First-principles data

compound; space group; theory; result
TiCo2Ga5; I4/mmm, tetragonal; DFT-r2SCAN; B_0 133 GPa
Sc2NiAu; P4/mmm, tetragonal; DFT-r2SCAN; DOS at E_F 0.68 per eV per atom